DFT results

formula  space group  system  experiment  method  remark  result
NaInBi₂  P4/mmm, No. 123  -  -  r2SCAN  -  net magnetic moment 0.00 μB/atom
Nb₃Re₂  P4/mmm, No. 123  -  -  r2SCAN  -  width of the clear window above the lowest plasmon 0.00 eV; width of the hyperbolic range of photon energy 0.00 eV; lightness L* 80; least plasma energy over polarisations 4.34 eV; plasmonic quality −ε1/ε2 at 633 nm 0.00
ZnGaSnP₃  Cm, No. 8  -  -  DD-r2SCANH with spin-orbit coupling  -  excess of the least direct gap over the band gap by DD-r2SCANH 0.05 eV
LiTaO₂  P6₃/mmc, No. 194  -  -  r2SCAN  -  formation energy -2.53 eV/atom
CsNb2O5(OH)  Cc  -  -  r2SCAN  -  volume 15.0 Å³/atom
Pt₂CuZn  Fm3̄m, No. 225  -  -  PBEsol  -  resistivity at 300 K of a square wire 8 nm wide 28.9 μΩ cm
Ca₂NiRhH₆  Fm3̄m, No. 225  -  -  r2SCAN  -  computed band gap 0.00 eV
RbTl₂Cr₃O₁₂  P3̄, No. 147  -  -  r2SCAN+rVV10  -  formation energy -1.65 eV/atom
CuNi₂O₄  P2/m, No. 10  -  -  r2SCAN  -  computed band gap 0.30 eV
InAlN₂  I4̄2d, No. 122  -  -  HSE06  -  volume 12.6 Å³/atom
CaBeF4  I41/a  -  -  r2SCAN  -  net magnetic moment 0.00 μB/atom
alpha-titanium nitride bromide  Pmmn, No. 59  -  -  rev-vdW-DF2  -  barrier to sliding 3.40 meV/Å²; barrier to sliding, at the harder gap if there are two 3.40 meV/Å²
LiMgPd  Pnma, No. 62  wavelength: 633, thickness: 10  -  PBE, for the best-conducting or the mean polarisation  -  energy of the lowest plasmon for the best-conducting or the mean polarisation 7.28 eV
CaPdCd  P6̄2m, No. 189  wavelength: 633, thickness: 10  -  r2SCAN  -  least plasma energy over polarisations 4.31 eV; reflectance at 633 nm 74 %; plasmonic quality −ε1/ε2 at 633 nm 1.36; lightness L* 85; redness a* 1; yellowness b* 15
ScAlTe  P4/nmm, No. 129  -  -  r2SCAN+rVV10  the magnetic order is undecided  net magnetic moment 0.23 μB/atom
chalcopyrite LiInTe2  I-42d  -  band gap = 1.5 eV (tetragonal, direct)  DD-RSH-CAM with spin-orbit coupling  -  computed band gap 2.44 eV